DFT results

Interstitial vanadium in 4H-carborundum (ground-state configuration along the migration path) was studied in HSE06 (remark: the supercell may bias an open shell's anisotropy; not checked against measurements), where its lowest principal value of the elastic dipole (positive if it expands the crystal) (charge +2, Fermi level at the valence band top) equals 3.5 eV, its middle principal value of the elastic dipole (positive if it expands the crystal) (charge +2, Fermi level at the valence band top) equals 20.0 eV and its highest principal value of the elastic dipole (positive if it expands the crystal) (charge +2, Fermi level at the valence band top) equals 20.0 eV.
Within r2SCAN, O<sub>i</sub>-C<sub>Si</sub> in Si (elemental silicon) (charge-state-specific ground-state geometry) is found to have a lowest principal value of the elastic dipole (positive if it expands the crystal) (charge 0) of -13.6 eV, a middle principal value of the elastic dipole (positive if it expands the crystal) (charge 0) of -12.5 eV and a highest principal value of the elastic dipole (positive if it expands the crystal) (charge 0) of 1.2 eV.
Interstitial vanadium in quartz (silicon(IV) oxide) (space group P3<sub>2</sub>21, trigonal) (ground-state configuration along the migration path) was studied in PBEsol (remark: the supercell may bias an open shell's anisotropy; not checked against measurements), where its lowest principal value of the elastic dipole (positive if it expands the crystal) (charge +2, Fermi level at the valence band top) equals -1.7 eV, its middle principal value of the elastic dipole (positive if it expands the crystal) (charge +2, Fermi level at the valence band top) equals -0.3 eV and its highest principal value of the elastic dipole (positive if it expands the crystal) (charge +2, Fermi level at the valence band top) equals 4.0 eV.
N<sub>i</sub>-Ti<sub>Hf</sub> in m-hafnium dioxide (charge-state-specific ground-state geometry) was studied in HSE06 (remark: the supercell may bias an open shell's anisotropy; not checked against measurements), where its lowest principal value of the elastic dipole (positive if it expands the crystal) (charge +2, Fermi level at the valence band top) equals -2.9 eV, its middle principal value of the elastic dipole (positive if it expands the crystal) (charge +2, Fermi level at the valence band top) equals 0.1 eV and its highest principal value of the elastic dipole (positive if it expands the crystal) (charge +2, Fermi level at the valence band top) equals 3.1 eV.
Within r2SCAN, Zn<sub>Ga</sub>-Li<sub>Zn</sub> in monoclinic InGaZnO<sub>4</sub> (indium gallium zinc oxide) (space group P2/m, monoclinic) (ordered cation distribution, stable (not metastable) configuration for each charge state) (remark: the supercell may bias an open shell's anisotropy; not checked against measurements) is found to have a lowest principal value of the elastic dipole (positive if it expands the crystal) (charge -1, Fermi level at the valence band top) of -1.8 eV, a middle principal value of the elastic dipole (positive if it expands the crystal) (charge -1, Fermi level at the valence band top) of 1.4 eV and a highest principal value of the elastic dipole (positive if it expands the crystal) (charge -1, Fermi level at the valence band top) of 1.7 eV.
An Au<sub>Ga</sub> center in beta-gallia (charge-state-specific ground-state geometry) was studied in r2SCAN (remark: the supercell may bias an open shell's anisotropy; not checked against measurements), where its lowest principal value of the elastic dipole (positive if it expands the crystal) (charge +1, Fermi level at the valence band top) equals 3.9 eV, its middle principal value of the elastic dipole (positive if it expands the crystal) (charge +1, Fermi level at the valence band top) equals 6.2 eV and its highest principal value of the elastic dipole (positive if it expands the crystal) (charge +1, Fermi level at the valence band top) equals 12.3 eV.
Li<sub>Al</sub>-B<sub>Al</sub> in AlN (aluminium nitride) (charge-state-specific ground-state geometry) was studied in DD-r2SCAN (remark: not checked against measurements), where its lowest principal value of the elastic dipole (positive if it expands the crystal) (charge -1, Fermi level at the valence band top) equals -14.6 eV, its middle principal value of the elastic dipole (positive if it expands the crystal) (charge -1, Fermi level at the valence band top) equals -5.7 eV and its highest principal value of the elastic dipole (positive if it expands the crystal) (charge -1, Fermi level at the valence band top) equals -1.9 eV.
Within r2SCAN, V<sub>N</sub>-B<sub>Si</sub> in beta-trisilicon tetranitride (charge-state-specific ground-state geometry) (remark: not checked against measurements) is found to have a lowest principal value of the elastic dipole (positive if it expands the crystal) (charge 0) of -18.5 eV, a middle principal value of the elastic dipole (positive if it expands the crystal) (charge 0) of -18.2 eV and a highest principal value of the elastic dipole (positive if it expands the crystal) (charge 0) of -2.7 eV.
Within HSE06, V<sub>Ga</sub>-As<sub>N</sub> in GaN (gallium mononitride) (charge-state-specific ground-state geometry) (remark: not checked against measurements) is found to have a lowest principal value of the elastic dipole (positive if it expands the crystal) (charge -2, Fermi level at the valence band top) of 1.9 eV, a middle principal value of the elastic dipole (positive if it expands the crystal) (charge -2, Fermi level at the valence band top) of 12.6 eV and a highest principal value of the elastic dipole (positive if it expands the crystal) (charge -2, Fermi level at the valence band top) of 20.0 eV.
V<sub>La</sub>-In<sub>La</sub> in hexagonal lanthanum(III) oxide (space group P-3m1, trigonal) (ground-state configuration along the migration path) was studied in r2SCAN (remark: a rival form or path lies close; not checked against measurements), where its lowest principal value of the elastic dipole (positive if it expands the crystal) (charge -3, Fermi level at the valence band top) equals 0.7 eV, its middle principal value of the elastic dipole (positive if it expands the crystal) (charge -3, Fermi level at the valence band top) equals 4.3 eV and its highest principal value of the elastic dipole (positive if it expands the crystal) (charge -3, Fermi level at the valence band top) equals 5.9 eV.